DFT results

## substitutional W on the Si site near the Si3N4 surface covered with SiO2, 1.2 Å into the amorphous SiO2 from interface 2, at a site bonded to 1 N + 3 O
HISS results
remark: one site in one model; a metastable level in HSE06; includes a wider rearrangement of the stack; the same calculation in HSE06 missed its lab check
ε(0/-1) − E_VBM, a-Si3N4: 4.30 eV

## hydrogen interstitial close to the amorphous Al2O3/amorphous Si3N4 interface, 4.6 Å into the amorphous Al2O3 from interface 1, bonded to 1 O at charge +1, bonded to 1 Al at charge -1
HSE06 hybrid DFT results
remark: one site in one model; its depth differs with its charge; this method missed its lab check
ε(+1/-1) − E_VBM, a-Si3N4: 1.27 eV
trap level (+1/-1) below E_C of a-Si3N4: 3.17 eV
ε(+1/-1) − E_VBM, a-Al2O3: 3.68 eV
trap level (+1/-1) below E_C of a-Al2O3: 1.76 eV

## V_Ga near the interface of Si3N4 on polar Al0.25Ga0.75N surfaces, 5.8 Å into the Al0.25Ga0.75N from interface 1, the metal face, (0001), of Al0.25Ga0.75N against Si3N4, at a site bonded to 4 N
HSE06 hybrid DFT results
remark: one site in one model; the defect moves or rebonds away from this site; this method missed its lab check
ε(+3/0) − E_VBM, a-Si3N4: 0.21 eV
trap level (+3/0) below E_C of a-Si3N4: 4.23 eV